Calculated properties

PBEsol predicts that the neutral Si vacancy (V(Si)) (site 1 of 4) in Si₃C₂Ge (Pmm2, #25) (24-site supercell) has an average outward displacement of the defect's nearest neighbors of 0.019 Å and a largest atomic shift in the host crystal of 1.887 Å.

PBE predicts that a neutral Hf-on-Ti antisite in Hf3TiN4 (Pm-3m) (32-atom cell) has an average outward displacement of the defect's nearest neighbors of 0.005 Å and a largest atomic shift in the host crystal of 0.026 Å.

r2SCAN gives a neutral C vacancy (next to 4 Hf and 2 Zr) in HfZrC2 (P4/mmm) (32-atom cell) an average outward displacement of the defect's nearest neighbors of 0.085 Å and a largest atomic shift in the host crystal of 0.093 Å.

PBE predicts that a neutral Nb vacancy in Ta3NbC4 (Pm-3m) (32-atom cell) has an average outward displacement of the defect's nearest neighbors of 0.008 Å and a largest atomic shift in the host crystal of 0.060 Å.

PBE gives the neutral Pt vacancy (V(Pt)) (next to 11 Pt and 1 Ti) in TiPt₈ (I4/mmm, #139) (27-site supercell) an average outward displacement of the defect's nearest neighbors of -0.051 Å and a largest atomic shift in the host crystal of 0.076 Å.

PBE gives the neutral C vacancy (V(C)) (site 3 of 6) in SnSi₅C₆ (P3m1, #156) (36-site supercell) an average outward displacement of the defect's nearest neighbors of -0.021 Å and a largest atomic shift in the host crystal of 0.185 Å.

PBEsol gives the neutral As vacancy (V(As)) (next to 1 Ga and 3 In) in In₃GaP₂As₂ (Pm, #6) (32-site supercell) an average outward displacement of the defect's nearest neighbors of -0.180 Å and a largest atomic shift in the host crystal of 0.741 Å.

PBE predicts that a neutral S vacancy (next to 1 Hg and 3 Mg) in MgHgS2 (R3m) (28-atom cell) has an average outward displacement of the defect's nearest neighbors of -0.128 Å and a largest atomic shift in the host crystal of 1.390 Å.

PBE gives the neutral Al vacancy (V(Al)) in Ga₂AlN₃ (P3m1, #156) (24-site supercell) an average outward displacement of the defect's nearest neighbors of 0.259 Å and a largest atomic shift in the host crystal of 0.301 Å.

PBE predicts that the neutral N vacancy (V(N)) (next to 4 Hf and 2 Zr) in HfZrN₂ (P1̄, #2) (32-site supercell) has an average outward displacement of the defect's nearest neighbors of 0.041 Å and a largest atomic shift in the host crystal of 0.061 Å.

PBEsol predicts that the neutral B vacancy (V(B)) (site 2 of 4) in WCrB₈ (C2/m, #12) (30-site supercell) has an average outward displacement of the defect's nearest neighbors of -0.042 Å and a largest atomic shift in the host crystal of 0.086 Å.

PBEsol predicts that the neutral Mg vacancy (V(Mg)) in MgCdZn₂O₄ (P3m1, #156) (32-site supercell) has an average outward displacement of the defect's nearest neighbors of 0.204 Å and a largest atomic shift in the host crystal of 0.210 Å.